Simulation summary

(O$_2$)_i in a-InGaZnO$_4$ (3 K/ps quench), mean across sites adjacent to voids | DFT-r2SCAN (remark: a learned potential made the glass; not checked against measurements, and a related check on crystals missed) | transition level below conduction band (0/-2) 0.33 eV | transition level below conduction band (0/-1) 0.43 eV | transition level below conduction band (-1/-2) 0.23 eV
β-Si3N4(0001) with 6.0 OH and 6.0 NH per nm², etch step (*N)2(*NH)Si(OH) + HCl(g) → (*N)2(*NH)SiCl + H2O(g) (HCl replacing OH), 1.50 nm² cell | transition-state theory on r2SCAN+rVV10 (remark: this method missed its lab check on barriers; a lower path may exist; the surface is metastable, as it has a lower form) | log10 of the rate of crossing the barrier in s⁻¹ (from the gas at 1 Torr, per free site, 25 °C) -25.0 | log10 of the rate of crossing the barrier in s⁻¹ (from the gas at 1 Torr, per free site, 250 °C) -13.2 | log10 of the rate of crossing the barrier in s⁻¹ (from the gas at 1 Torr, per free site, 600 °C) -6.9 | log10 of the rate constant of crossing the barrier in s⁻¹ (from the adsorbed state, 25 °C) -20.7 | log10 of the rate constant of crossing the barrier in s⁻¹ (from the adsorbed state, 250 °C) -6.5 | log10 of the rate constant of crossing the barrier in s⁻¹ (from the adsorbed state, 600 °C) 1.0
amorphous In-Ga-Zn oxide (In:Ga:Zn = 5:1:3), O atom (bonded to 2 In and 2 Zn; 3.70 Å from the defect) at an O vacancy holding one H (charge +1; as H on metal; the missing O was bonded to 2 In, 1 Ga and 1 Zn; nearest metals In at 2.0 Å, In at 2.2 Å, Zn at 2.5 Å, Ga at 2.8 Å and Zn at 3.6 Å) | DFT-r2SCAN (remark: such values missed their lab check; a learned potential made the glass; the structure isn't a minimum in HSE06; the sign means little, as η is near 1) | quadrupole coupling C_Q of ¹⁷O -2.34 MHz | field-gradient asymmetry η 0.94
slab model of the orthorhombic Pca21 HfO$_2$ (111) surface (free-standing, 5 cation layers), polar along c, each face carrying 4 HF per 45 Å² surface cell | r2SCAN+rVV10 (remark: not checked against measurements; some molecules are loosely bound and turn easily; sensitive to the arrangement of H) | vacuum level at the polarization's positive face minus that at its negative face -2.63 eV | change in ionisation energy from the bare film (from the bulk band edge, mean of both faces) 0.33 eV